Calculated properties

312 MAX phase Ti3C2Sn was studied in WC (remark: doubtful: it includes the strain energy of another functional's geometry), where its ΔE_f equals -0.9 eV atom⁻¹.